Calculated properties

Formula & System & Method & Remark & Bulk-to-segregation-site energy difference for the solute, substitutional in bulk NiSi$_2$ as reference (negative = exothermic segregation) [eV] \\
\hline
Al in place of Si at the Σ = 5 (210) symmetric tilt grain boundary (tilt axis [001]) in fluorite NiSi$_2$ & Si-site substitution, d = 2.4 Å from the GB plane, GB area per solute 1.30 nm² & DFT-r2SCAN & not checked against measurements & 0.10 \\